* triclinic Ti₄S₇O (space group No. 1): MACE-MPA-0 (machine-learned potential) (remark: doubtful) cell volume per atom 20.8 Å³/atom